{"formula": "Hf2MnPt", "sg": "P4/mmm", "xc": "r²SCAN", "electronic density of states at the Fermi level N(E_F) [per eV per atom]": 0.80}
{"formula": "tetragonal PdCu2", "sg": "I4/mmm, tetragonal", "xc": "r²SCAN", "electronic density of states at the Fermi level N(E_F) [per eV per atom]": 0.26}
{"formula": "EuIr4B4", "sg": "P42/n", "xc": "r²SCAN", "electronic density of states at the Fermi level N(E_F) [per eV per atom]": 0.63}
{"formula": "Sc8NSe4S3", "sg": "R-3m", "xc": "r²SCAN", "electronic density of states at the Fermi level N(E_F) [per eV per atom]": 0.44}
{"formula": "monoclinic Ca3YTi4O12", "sg": "Pm, monoclinic", "xc": "r²SCAN+U", "electronic density of states at the Fermi level N(E_F) [per eV per atom]": 0.16}
{"formula": "orthorhombic Hf4TiRh3", "sg": "Pmmm, orthorhombic", "xc": "r²SCAN", "electronic density of states at the Fermi level N(E_F) [per eV per atom]": 0.66}
{"formula": "Zr6C3O2N", "sg": "C2/m", "xc": "r²SCAN", "electronic density of states at the Fermi level N(E_F) [per eV per atom]": 0.26}
{"formula": "tetragonal Ni3Pt2", "sg": "I4/mmm, tetragonal", "xc": "r²SCAN", "electronic density of states at the Fermi level N(E_F) [per eV per atom]": 1.07}
{"formula": "Ba3Pd2Sb4", "sg": "C2/m", "xc": "r²SCAN+rVV10", "electronic density of states at the Fermi level N(E_F) [per eV per atom]": 0.39}
{"formula": "orthorhombic Pd6Cu5Ga", "sg": "Cmmm, orthorhombic", "xc": "r²SCAN", "electronic density of states at the Fermi level N(E_F) [per eV per atom]": 0.23}
{"formula": "tetragonal TiPt8", "sg": "I4/mmm, tetragonal", "xc": "r²SCAN", "electronic density of states at the Fermi level N(E_F) [per eV per atom]": 0.97}
{"formula": "Bi3Te2Se", "sg": "P-3m1", "xc": "r²SCAN+rVV10", "electronic density of states at the Fermi level N(E_F) [per eV per atom]": 0.037}
{"formula": "tetragonal Ag6AuIn", "sg": "P4/mmm, tetragonal", "xc": "r²SCAN", "electronic density of states at the Fermi level N(E_F) [per eV per atom]": 0.26}
{"formula": "cubic Y12Cu6In", "sg": "Im-3, cubic", "xc": "r²SCAN", "electronic density of states at the Fermi level N(E_F) [per eV per atom]": 0.43}
{"formula": "Cs2Mn3InF12", "sg": "R-3m", "xc": "r²SCAN+U", "electronic density of states at the Fermi level N(E_F) [per eV per atom]": 0.015}
{"formula": "rhombohedral CuTi3S6", "sg": "R-3, rhombohedral", "xc": "r²SCAN", "electronic density of states at the Fermi level N(E_F) [per eV per atom]": 0.39}
{"formula": "cubic LiMgPtSb", "sg": "F-43m, cubic", "xc": "r²SCAN", "electronic density of states at the Fermi level N(E_F) [per eV per atom]": 0.080}
{"formula": "orthorhombic Mg3Ir4Ga4", "sg": "Immm, orthorhombic", "xc": "r²SCAN", "electronic density of states at the Fermi level N(E_F) [per eV per atom]": 0.33}
{"formula": "orthorhombic MgZr3PdPt2In2", "sg": "Amm2, orthorhombic", "xc": "r²SCAN", "electronic density of states at the Fermi level N(E_F) [per eV per atom]": 0.42}
{"formula": "orthorhombic Pd4Au5", "sg": "Immm, orthorhombic", "xc": "r²SCAN", "electronic density of states at the Fermi level N(E_F) [per eV per atom]": 0.43}
{"formula": "Ca5Si3F", "sg": "I4/mcm", "xc": "r²SCAN", "electronic density of states at the Fermi level N(E_F) [per eV per atom]": 0.34}
{"formula": "monoclinic YbMgF4", "sg": "C2/c, monoclinic", "xc": "r²SCAN", "electronic density of states at the Fermi level N(E_F) [per eV per atom]": 0.25}
{"formula": "orthorhombic Ti2TaV2B6", "sg": "Cmmm, orthorhombic", "xc": "r²SCAN", "electronic density of states at the Fermi level N(E_F) [per eV per atom]": 0.23}
{"formula": "monoclinic Sr4NiRh2C5", "sg": "C2/m, monoclinic", "xc": "r²SCAN", "electronic density of states at the Fermi level N(E_F) [per eV per atom]": 0.39}